| compound | symmetry | system | method | remark | result |
|---|---|---|---|---|---|
| hydrogenated amorphous silicon carbide (SiC:H) with 42% H (modelled as Si40C44H60) | - | one CO molecule, at one cell's bottleneck, in a ring of 9 Si and 9 C atoms, centred 1.61 Å from the nearest atom of the undisturbed glass, closest contact C to H 1.85 Å | transition-state theory on r²SCAN+rVV10 | not checked against measurements; the glass is a bond-switching model; for the intact gas, which may also react with the glass; uncertain by an order of magnitude or more; a real film may be far more permeable | log₁₀ gas permeability in mol·m/(m²·s·Pa), that cell, dilute limit, 25 °C -45.9; log₁₀ gas permeability in mol·m/(m²·s·Pa), that cell, dilute limit, 200 °C -34.7; log₁₀ gas permeability in mol·m/(m²·s·Pa), that cell, dilute limit, 400 °C -29.0 |
| monoclinic HfO2 | P21/c | calcium at the hafnium position neighboring niobium at the hafnium position, charge -1, atom: Ca with 7 O at 2.20 to 2.39 Å, part of the defect | r²SCAN | - | ground-state Bader charge of Ca 1.57 e |
| Co(0001)-supported Zn2 cluster | - | lowest-energy structure found, unreacted with the surface | r²SCAN+rVV10 | this method missed its lab check | Eb/n relative to isolated adatoms (positive = attractive) -0.01 eV; energy required to detach a single atom from the cluster onto the bare surface as an isolated adatom -0.02 eV; per-atom energy with the bulk metal as zero -0.07 eV; mean adsorption energy per atom relative to free atoms (positive = exothermic) 1.76 eV |
| zinc-blende GaAs | F-43m | Ga on As's site next to Si on As's site, charge +1, spin 1, about Cs symmetry, nucleus: As with 4 Ga at 2.45 to 2.48 Å, 3.88 Å from the atom with the most spin, mean of 2 alike | HSE | the ground state is unsure; the isotropic part lacks core polarization; in a test radical the isotropic part was over 25% off the all-electron value | principal HFCC A(⁷⁵As), smallest in magnitude 2.45 MHz; intermediate-magnitude principal value of the ⁷⁵As hyperfine tensor 4.99 MHz; ⁷⁵As hyperfine principal component Azz (largest in magnitude) 26.4 MHz |
| tetragonal (P42/nmc) Hf0.5Zr0.5O2 with La on 6.25% of the cation sites, compensating vacancies on 1.56% of the O sites and uncompensated vacancies on 1.56% of the O sites | - | stress-free, one quasi-random Hf15Zr15La2O62 cell | GGA-PBEsol | not checked against measurements; the tetragonal cell is distorted, and is tetragonal only on average | shortest pseudocubic lattice parameter 5.095 angstrom; median of the three pseudocubic lattice parameters 5.103 angstrom; longest pseudocubic lattice parameter 5.180 angstrom |
| Cl-on-S defect at an inner S position in a single layer of TiS3 in vacuum | - | - | HSE | depends on the cell's size; a lower bound, as the guest's own compounds aren't counted; not checked against measurements | formation energy at q = 0 under titanium-rich conditions with Cl2 gas as the chlorine source -1.53 eV; formation energy at q = 0 under sulfur-rich conditions with Cl2 gas as the chlorine source -0.04 eV |
| p(2×2)-reconstructed clean Si(100) with buckled dimers | - | one impact of a neutral 35 eV Ar atom, impinging along the normal, 0.1 Å off the middle of the widest gap between top atoms, lateral distances 2.00 Å to Si sitting 1.4 Å below the top and 0.10 Å to Si sitting 2.7 Å below the top, 0 K slab, depths referenced to the host's top atom (positive below, negative above) | r²SCAN molecular dynamics | one trajectory, not a mean | substrate kinetic energy Ek at 693.2 fs 2.32 eV |
| HfSiO4 | I41/amd | phosphorus at the silicon position neighboring hydrogen in an interstitial position, charge -1, spin 1/2, about C1 symmetry, nucleus: P with 1 H at 1.40 Å and 4 O at 1.69 to 1.78 Å, part of the defect and with the most spin | HSE | this charge is never the stable one | local spin population from Voronoi analysis 0.441 electrons; PAW-sphere s spin population of the atom 0.106 electrons; spin-up minus spin-down p occupation in the atom's PAW sphere 0.169 electrons; integrated d spin density inside the atomic PAW sphere 0.048 electrons |
| aqueous cleavage of the Si-O bond of Si(CH3)2-O in the ring Si(CH3)2O(SiH2O)3 (a cluster model of a low-k organosilicate) by water | - | direct reaction in pure water with 3 more waters included explicitly, no intermediate adduct | ωB97M-V/SMD//B3LYP-D4 | this method missed its lab check | free energy of activation ΔG_act (25 °C, max. rise from reactants or any prior minimum) 130.7 kJ/mol; log10 of the Eyring rate constant per bond (s⁻¹) in pure water at 25 °C -10.1 |
| short-circuited W(110)/Hf0.5Zr0.5O2(001)/W(110) capacitor with a polar Pca2_1 film | - | 8 cation planes thick, ordered alloy, bcc W strained to fit the film, abrupt single-domain model, polarization counted from cubic fluorite, with Ti in place of all the outermost cations at its top interface, polarized toward the top interface | TASK on r²SCAN+rVV10 geometries | not checked against measurements | through-thickness electric field in the film (positive along P, negative against it) 3.9 MV/cm |
| substitutional W on the Ni site in amorphous Ni50Zr50 | - | site-averaged | PBEsol on r²SCAN geometries | not checked against measurements; a learned potential made the glass; only 2 sites gave a value | substitution energy with bulk W and bulk Ni as reference states 1.76 eV |
| a shorted capacitor of wurtzite Al0.67Sc0.33N (0001) between Ti-ended TiN(111) electrodes | - | 8 cation planes thick, ordered alloy with zigzag chains of the rarer cation, rock-salt TiN strained to fit the film, abrupt single-domain model, polarized from bottom to top, with one added H atom in the layer of cation plane 5 from the bottom, one per 55 Å², neutral cell | PBEsol with a finer k-mesh on r²SCAN+rVV10 geometries | not checked against measurements; the electrode is strained by up to 5.6% | energy to add one H relative to H2 at 0 K, uncorrected 1.13 eV |
| ZnInGaO4 | R3m | cobalt at the indium position | r²SCAN with HSE06 band edges | this method missed its lab check on levels | zero-phonon transition energy for electron capture by the q = +1 defect 1.87 eV; E_rel (e⁻ capture at q = +1) 0.58 eV; mean energy of the phonons coupled to electron capture by a center of charge +1 62 meV; lower limit of the Huang-Rhys parameter for electron capture at q = +1 9.5; classical activation energy for non-radiative electron capture by a centre of charge +1 0.71 eV; FWHM at 300 K of the luminescence from electron capture by a centre of charge +1 0.49 eV |
| Y- and Ta-codoped o-HfO2 (Pca2₁), Y at 6.25% and Ta at 6.25% of the cation sublattice | - | (001) epitaxial film, biaxial strain of +2%, alloy modelled by one Hf28Y2Ta2O64 SQS, spatially uniform switching where the spacer layers turn polar and the polar layers turn into spacers | r²SCAN+rVV10 | not checked against measurements | ΔE between final and initial polarization states, E_final − E_initial, with dopants kept on their original sites -2.1 meV per formula unit; ½ΔP on switching, c-axis component 45.5 μC/cm2 |
| a Si dangling bond (backed by two Si and one Ge) with added H near the interface of nitrided SiO2 on Si0.75Ge0.25(110) strained to Si | - | 1.0 Å into the Si0.75Ge0.25 from interface 2 | HISS | one site in one model; shallow levels aren't counted; a lower structure may be missing | charge state stable throughout the band gap of Si0.75Ge0.25 0.00 e |
| AlN | - | beryllium at the aluminum position neighboring magnesium at the aluminum position, charge 0, spin 1, about C1 symmetry, nucleus: Al with 4 N at 1.83 to 1.89 Å, 1.89 Å from the atom with the most spin | HSE | the isotropic part lacks core polarization | isotropic ²⁷Al HFCC -13.3 MHz; b(²⁷Al) = (A∥ − A_iso)/2 0.39 MHz |
| cubic diamond (C) | - | substitutional iron, charge +1, spin 1/2, about D2d symmetry, nucleus: C with 4 C at 1.53 to 1.54 Å, 3.91 Å from the atom with the most spin, mean of 8 alike | HSE | - | carbon-13 contact hyperfine coupling -2.38 MHz; ¹³C anisotropic hyperfine parameter b (A∥ = a + 2b) -0.34 MHz; local spin population from Voronoi analysis -0.004 electrons; spin-up minus spin-down p occupation in the atom's PAW sphere -0.003 electrons |
| O_i near the a-Al2O3/a-InGaZnO4 interface | - | 0.5 Å past interface 2 into the amorphous InGaZnO4, for q = +2 bound to 1 O + 1 Zn, for q = -2 bound to 1 Al + 2 In + 1 Zn | HSE | one site in one model; a metastable level; includes a wider rearrangement of the stack; not converged with the cell's size; its depth differs with its charge; this method missed its lab check; includes rebonding | vertical transition level relative to the a-InGaZnO4 valence band maximum, q = -1 → -2 3.04 eV; energy gained by relaxing the defect in charge state -2 from the geometry of charge state -1 1.94 eV; mass-weighted atomic displacement on charge capture or emission, ΔQ (-1/-2) 8.7 amu^½ Å |
| surface reaction CH3OH(ads) → CH3(ads) + OH(ads) on CH2CHCH2-covered Mo(110) (2.7 CH2CHCH2 per nm²) | - | supercell area of 1.12 nm² | rev-vdW-DF2 | this method missed its lab check on clean surfaces' barriers; any barrier to entering the layer is left out; only an estimate, as no saddle converged | apparent activation barrier, referenced to the gas-phase reactant 0.26 eV |
| 4H-SiC | P63mc | As on Si's site next to F on C's site, 4H polytype, charge +1, spin 1/2, on the hexagonal site of Si and the quasi-cubic site of C, about C1 symmetry, nucleus: C with 4 Si at 1.87 to 1.89 Å, 4.62 Å from the atom with the most spin | r²SCAN on HSE06 geometries | - | local spin population from Voronoi analysis 0.013 electrons |
| hydroxyl-terminated beta-Ga2O3 (010) surface carrying 5.8 OH/nm² at terminal sites and 5.8 OH/nm² at bridging sites | - | surface Ga atom (bonded to 4 O, and to O of the adsorbate; 1.9 Å below the adsorbate-free surface's top heavy atom) beside the adsorbed product of the step OH* + EtOH → OEt* + H2O, surface concentration Γ = 0.73 nm⁻² | PBEsol ΔSCF on r²SCAN+rVV10 geometries | its lab check passed, but had no case like this; its calibration, in a metal, may not carry over; the product may have lower forms | Ga 2p3/2 binding energy (referenced to the vacuum level of the adsorbate-free surface, calibrated to one measured line) 1122.32 eV |
| GaP | - | gallium-on-phosphorus antisite, charge -1, spin 1/2, about Cs symmetry, nucleus: P with 4 Ga at 2.35 to 2.41 Å, 3.78 Å from the atom with the most spin, mean of 2 alike | HSE | - | local spin population from Voronoi analysis 0.042 electrons; PAW-sphere s spin population of the atom 0.004 electrons; spin-up minus spin-down p occupation in the atom's PAW sphere 0.024 electrons; integrated d spin density inside the atomic PAW sphere 0.001 electrons |
| silanol-terminated SiO2 (α-cristobalite, (101) face) with 4.9 single ≡Si–OH sites per nm² | - | surface O atom (bonded to Si, and to Si of the adsorbate; 0.3 Å below the adsorbate-free surface's top heavy atom) beside the adsorbed product of the step O-SiHMe2* + O3 → O-SiMe2(OOOH)* (earlier: SiH2Me2 binds at O-H and loses H as H2), surface concentration Γ = 0.61 nm⁻² | r²SCAN on r²SCAN+rVV10 geometries | the product may have lower forms | ground-state Bader charge of O -1.64 e; Bader charge on core-ionised O, counting the hole's positive charge -0.92 e |
| Mo2C | Pbcn | ζ-Fe2N-type structure, axes a < c < b, in tension along [100], other stresses relaxed | r²SCAN | this method missed its lab check | tensile σ_ideal (first true-stress peak) 23.7 GPa; ideal strength to Young's modulus ratio 0.072 |
| bare (001) surface of monoclinic WO3 | - | reaction H2 → H* + H* (dissociative adsorption), 1.08 nm² supercell | r²SCAN+rVV10 | - | transition-state Bader charge of the reacting W atom 3.07 e; transition-state Bader charge of the reacting O atom -0.98 e |
| β-Si3N4(0001) with 6.0 NH2 and 6.0 NH per nm² | - | Ni atom (in C3NiO3; bonded to 3 C, and to N of the surface) of the adsorbed product of the step Ni(CO)4 → Ni(CO)3* + CO, coverage 0.67 per nm² | HSE06 ΔSCF on r²SCAN+rVV10 geometries | not checked against measurements; the product may have lower forms; less sure for a transition metal in a compound | Ni 2p3/2 CLS relative to Ni coordinated to 4 C in an isolated Ni(CO)4 molecule -3.04 eV |
| Rh | Fm-3m | (111) cleavage through a layer of substitutional Pt on Rh sites, platinum sheet concentration 4.0/nm², equivalent to 1 in every 4 primitive planar cells, neutral supercell, split at an interlayer distance of 2.19 Å and then relaxed, Pt on the exposed face | r²SCAN | r2SCAN probably overstates the clean faces' magnetism | work function Φ (of the face with Pt) 5.25 eV |
| vitreous Y2Si2O7 | - | reaction Si-O + NH3 → Si-NH2 + H-O of one molecule with one Si-O bond, one typical bond, r(Si–O) = 1.64 Å, CN(attacked Si) = 4 O, CN(leaving O) = 2 Si + 1 Y, θ at O = 101°, 121° relative to the bond | transition-state theory on r²SCAN+rVV10 | not checked against measurements; a learned potential made the glass; other bonds change too; may be several orders of magnitude too high; the search is unsure in glasses with a metal; the highest of 2 saddles; rough, as the saddle's unstable mode wasn't resolved; no tunnelling or back reaction | log₁₀ of the elementary-step rate constant in s⁻¹ once the molecule has reached the bond, at 25 °C 9.7 |
| a (111) superlattice of perovskite BaTiO3 and BaZrO3 | - | 3 and 1 cation planes in turn, stress-free, space group Cm | HSE06 on r²SCAN+rVV10 geometries | not checked against measurements; functionals give different space groups | theoretical E_gap 3.74 eV |
| interstitial hydrogen in amorphous indium tin zinc oxide (In:Sn:Zn = 3:1:2) | - | site-averaged | HSE | a learned potential made the glass; probably too shallow; leaves out levels buried in the valence band, so may be too shallow | Kohn-Sham eigenvalue of the occupied H state minus E_CBM (q = -1) -1.68 eV |
| amorphous Ga-Zn oxide (Ga:Zn = 1:2) | - | O atom (bonded to 2 Ga and 2 Zn; 3.52 Å from the defect) at an O vacancy (charge +2; the missing O was bonded to 1 Ga and 2 Zn; nearest metals Zn at 2.3 Å, Zn at 2.6 Å, Ga at 2.9 Å, Zn at 3.1 Å and Zn at 3.1 Å) | LAK on r²SCAN geometries | such values missed their lab check; a learned potential made the glass | ¹⁷O quadrupole coupling C_Q (eQV_zz/h) 1.57 MHz |
| h-BN | P63/mmc | beryllium at the boron position neighboring beryllium at the boron position, at the measured lattice, charge 0, spin 1, about C1 symmetry, nucleus: Be with 3 N at 1.60 to 1.65 Å, part of the defect, 1.6 Å from the atom with the most spin | r²SCAN on HSE06 geometries | - | isotropic ⁹Be HFCC a_iso 5.28 MHz; ⁹Be dipolar HFC constant A_dip (A∥ = A_iso + 2A_dip) -0.66 MHz; ⁹Be quadrupole coupling constant 1.46 MHz; local spin population from Voronoi analysis 0.005 electrons |